| compound | system | functional | remark | result |
|---|---|---|---|---|
| gaseous CF3CH2OCF2CHF2⁻ | doublet, in loosely held pieces, anion of: 1,1,2,2-tetrafluoroethyl 2,2,2-trifluoroethyl ether | ωB97X-D3(BJ) | - | ZPVE 2.044 eV |
| gaseous ZrOBr2 | name: dibromooxozirconium | ωB97X-D3(BJ) | - | ZPVE 0.117 eV |
| gaseous W(CO)5(NH3)⁺ | doublet, cation of: amminepentacarbonyltungsten | ωB97X-D3(BJ) | - | ZPVE 2.166 eV |
| gaseous ScI2(OH)⁺ | doublet, rearranged, cation of: hydroxodiiodoscandium | ωB97X-D3(BJ) | - | ZPVE 0.397 eV; lowest harmonic vibrational wavenumber 76 cm-1; max. harmonic vib. freq. 3901 cm-1 |
| gaseous SiMeF3 | name: trifluoro(methyl)silane | ωB97X-D3(BJ) | - | ZPVE 1.267 eV; lowest harmonic vibrational wavenumber 154 cm-1; max. harmonic vib. freq. 3162 cm-1 |
| gaseous VI4⁺ | singlet, cation of: vanadium tetraiodide | ωB97X-D3(BJ) | - | ZPVE 0.108 eV; lowest harmonic vibrational wavenumber 64 cm-1; max. harmonic vib. freq. 393 cm-1 |
| gaseous Fe(C4H6)(CO)3⁻ | doublet, rearranged, anion of: (butadiene)tricarbonyliron | ωB97X-D3(BJ) | - | ZPVE 3.023 eV |
| gaseous W(OH)3⁻ | triplet, anion of: trihydroxotungsten | ωB97X-D3(BJ) | - | ZPVE 1.061 eV; lowest harmonic vibrational wavenumber 156 cm-1; max. harmonic vib. freq. 3742 cm-1 |
| gaseous MoO2(Me-amd)⁻ | singlet, anion of: (N,N'-dimethylacetamidinato)dioxomolybdenum | ωB97X-D3(BJ) | - | ZPVE 3.744 eV |
| gaseous Hf(EtCp)(NMe2) | name: (dimethylamido)(ethylcyclopentadienyl)hafnium | ωB97X-D3(BJ) | - | ZPVE 6.053 eV |
| gaseous SnMe2⁺ | doublet, cation of: dimethyltin | ωB97X-D3(BJ) | - | ZPVE 1.930 eV |
| gaseous disilazane⁺ | doublet, cation of: disilazane | ωB97X-D3(BJ) | - | ZPVE 1.776 eV |
| gaseous Mo(CO)(CNMe) | name: carbonyl(methyl isocyanide)molybdenum | ωB97X-D3(BJ) | a ground state's spin is unsure | ZPVE 1.503 eV |
| gaseous ScI2(OH) | name: hydroxodiiodoscandium | ωB97X-D3(BJ) | - | ZPVE 0.385 eV; lowest harmonic vibrational wavenumber 50 cm-1; max. harmonic vib. freq. 3985 cm-1 |
| gaseous InH2Br⁺ | doublet, cation of: bromodihydridoindium | ωB97X-D3(BJ) | - | ZPVE 0.353 eV |
| gaseous HfOI | name: iodooxohafnium | ωB97X-D3(BJ) | - | ZPVE 0.082 eV |